Calculated properties

- interstitial Cu near the interface of SiO2 on Si(001) (model 2), 2.7 Å into the Si from interface 1, bonded to 1 O + 6 Si at charge +1, bonded to 1 O + 1 Si at charge -1: HSE06 (remark: one site in one model; this method missed its lab check) 29Si isotropic hyperfine interaction at the main spin-bearing atom, charge state 0 -51.7 MHz
- unsaturated bond on a Si atom bonded to three N atoms, close to the interface of Si3N4 on GaN(1-100), 4.5 Å into the amorphous Si3N4 from interface 1: HSE06 (remark: one site in one model; this method missed its lab check) 29Si isotropic hyperfine interaction at the main spin-bearing atom, charge state 0 -781.1 MHz